First-principles data

When Zn2Ni4TiGe in P4/mmm is calculated with r2SCAN, the heat of formation is -0.29 eV/atom. We ran r2SCAN on Ir6FeHf in Fm-3m (remark: not the ground state) and found that its heat of formation is -0.41 eV/atom. We ran optB88-vdW on PbCdTe2 in P4/mmm and found that its heat of formation is -0.32 eV/atom. We ran PBEsol on Co2RhAl in P4/mmm and found that its heat of formation is -0.27 eV/atom. We ran r2SCAN on BiCd2SbO6 in R-3 and found that its heat of formation is -1.42 eV/atom. We ran LDA on Pt6Sc2B in Fm-3m (remark: doubtful: it includes the strain energy of another functional's geometry) and found that its heat of formation is -0.98 eV/atom. We ran MACE-MPA-0 (machine-learned potential) on Zr5Se8 in R-3m and found that its heat of formation is -1.36 eV/atom. We ran PBEsol on Sc2GeS4 in C2/m and found that its heat of formation is -1.46 eV/atom. We ran r2SCAN on Nb2Hf3C4 in C2/m and found that its heat of formation is -0.98 eV/atom. We ran MACE-MPA-0 (machine-learned potential) on LiSr2CuO4 in P4/mmm and found that its heat of formation is -2.07 eV/atom. We ran PBEsol on CoMnYGe2 in I-4m2 and found that its heat of formation is -0.58 eV/atom. When Ti3Mn2Pd in P4/mmm is calculated with r2SCAN (remark: doubtful: it includes the strain energy of another functional's geometry), the heat of formation is -0.34 eV/atom.